First-principles data

CsAuTe (Cmcm)
functional: GGA-PBE
E_f: -0.71 eV/atom

KCsTe (Pnma)
functional: r²SCAN
E_f: -1.26 eV/atom

MoOCl4 (I4)
functional: GW (G0W0@r2SCAN)
calculated electronic band gap: 2.74 eV

Mo3Ni2O8 (P63mc), compare: mixture
functional: LDA against the same mixture
formation energy with respect to competing phases (LDA): -11 meV per atom